At the HSE06 (CP2K, on relaxed structures, arrangements: 3, test path: True) level, the Si⁰–Si²⁺–O pathway for silicon migration in model D of the Si(110)–SiO2 interface (case 5: r_Si–Si = 2.35 Å, θ_Si–O–Si = 123°) strained by -0.1% shows a migration energy of 1.75 eV.
According to HSE06 (CP2K, on relaxed structures, auxiliary basis: admm-tzp, mesh: 1, relaxer: hse06, test path: True), the B hop via Si2+–O–Si4+ (Si(001)/SiO2 interface, model B, crossing 21, θ(Si–O–Si) = 150°) has a migration energy of 0.53 eV.
At the r2SCAN (CP2K, on a learned potential's structure, repeats: 2x2x1, spin orbit: False) level, an atom of arsenic moving along Si(III)-O-Si(IV) bridge 4 (bridging angle 129°) at the model A interface between (110)-oriented silicon and SiO2 shows a migration energy of 0.53 eV.
According to r2SCAN (CP2K, on a learned potential's structure), S migration along Si¹⁺–O–Si⁴⁺ at the Si(110)/SiO2 interface (model A, crossing 28, Si–O–Si angle 150°) has a migration energy of 1.76 eV.
At the r2SCAN (VASP, on a learned potential's structure) level, the O→Si⁴⁺→O diffusion path of O in +3.0% strained a-SiO2 (structure B, site 125, θ(Si-O-Si) = 150°, 145°) shows a migration energy of 2.25 eV.
At the HSE06 (VASP, on relaxed structures, cutoff ev: 600, fock grid: Normal, force limit: 0.02, mesh: 1) level, F hopping along O-Si⁴⁺-O in amorphous SiO2, model E (around 33: Si-O-Si 121° and 164°) with charge -1 shows a migration energy of 2.36 eV.